Within harmonic transition-state theory on rev-vdW-DF2, the reaction Rh(chd)* → Rh* + chd* on Rh(100) (chd: 1,3-cyclohexadiene) (remark: this method missed its lab check on barriers; the barrier may be far too high, as the path may not begin at the reactant's lowest pose; DFT didn't follow the whole path) is found to have a log10 of the forward rate constant in s⁻¹ (200 °C) of -3.0, a log10 of the forward rate constant in s⁻¹ (300 °C) of -0.1, a log10 of the forward rate constant in s⁻¹ (400 °C) of 1.9 and a log10 of the backward rate constant in s⁻¹ (300 °C, per site at unit coverages) of -1.1.
Within harmonic transition-state theory on r²SCAN+rVV10//rev-vdW-DF2, Ir(CH₂CHCH₂)(CO)₃* → Ir(CH₂CHCH)(CO)₃* + H* on Ir(211) precovered with 2.2 CH₂CHCH₂/nm² (1.82 nm² cell) (remark: the same calculation in rev-vdW-DF2 missed its lab check on clean surfaces' barriers; it may split as it lands; may be too fast, as any rise to the separated fragments isn't counted) is found to have a log10 of the forward rate constant in s⁻¹ (200 °C) of 8.3, a log10 of the forward rate constant in s⁻¹ (300 °C) of 9.1 and a log10 of the forward rate constant in s⁻¹ (400 °C) of 9.6.
the reaction Ru(tmm)(CO)3* → Ru(CH2C(CH)CH2)(CO)3* + H* on Ru(10-15) precovered with 8.9 O per nm² (1.69 nm² cell, tmm: trimethylenemethane) was studied in harmonic transition-state theory on optB88-vdW//rev-vdW-DF2 (remark: the same calculation in rev-vdW-DF2 missed its lab check on clean surfaces' barriers; the layer rearranges into a higher form than its reference, and a lower one may exist; an adsorbed state may be short-lived; the layer has a lower arrangement that the search missed; the search may have missed a lower arrangement of the layer; the barrier may be too low, as DFT didn't follow the whole path; may be too fast, as any rise to the separated fragments isn't counted), where its log10 of the forward rate constant in s⁻¹ (200 °C) equals -0.3, its log10 of the forward rate constant in s⁻¹ (300 °C) equals 2.1 and its log10 of the forward rate constant in s⁻¹ (400 °C) equals 3.7.